First-principles data

r2SCAN+rVV10 gives t-Hf0.5Zr0.5O2 (P42/nmc) (-2% biaxial strain relative to the polar phase's (001) plane, lowest-energy orientation for this phase, one Hf16Zr16O64 SQS cell) (remark: not checked against measurements) a shortest edge of the pseudocubic cell of 4.939 Å, a middle edge of the pseudocubic cell of 5.145 Å and a longest edge of the pseudocubic cell of 5.209 Å. PBEsol gives Hf0.5Zr0.5O2 + 6.25 at.% Gd (cation basis), orthorhombic Pbca, antipolar, with 1.56% of O sites empty to balance the dopant charge (-1% biaxial strain relative to the polar phase's (001) plane, lowest-energy orientation for this phase, one Hf15Zr15Gd2O63 SQS cell) (remark: not checked against measurements) a shortest edge of the pseudocubic cell of 5.002 Å, a middle edge of the pseudocubic cell of 5.115 Å and a longest edge of the pseudocubic cell of 5.207 Å. r2SCAN gives polar orthorhombic (Pca21) HfO2 (clamped to the polar phase's (001) plane at +3% biaxial strain, in its own lowest orientation) (remark: not checked against measurements) a shortest edge of the pseudocubic cell of 4.949 Å, a middle edge of the pseudocubic cell of 5.181 Å and a longest edge of the pseudocubic cell of 5.404 Å.